According to r2SCAN+U, Ca2AcUO6 [R3, No. 146] has an in-plane (ab) electron effective mass of 6.9 m₀ and a m_e*[001] of 11 m₀. According to r2SCAN+rVV10, Ba2AgTe4 [P-4m2, No. 115] has a calculated band gap of 0.00 eV. At the r2SCAN level, LaSc2Cu6 [P6/mmm] shows an absorptive part of the interband relative permittivity at 0.5 eV of 94, an absorptive part of the interband relative permittivity at 0.75 eV of 55, an absorptive part of the interband relative permittivity at 1 eV of 36, an absorptive part of the interband relative permittivity at 1.25 eV of 26, an absorptive part of the interband relative permittivity at 1.5 eV of 22 and an absorptive part of the interband relative permittivity at 2 eV of 8.6. At the r2SCAN+SOC level, C17H10F4N2 [P-1] shows a spin splitting ΔE_VB of 0.00 meV, a VB spin-splitting coefficient α of 0.00 eV Å, a CB spin splitting of 0.00 meV and a conduction-band spin-splitting constant α of 0.00 eV Å.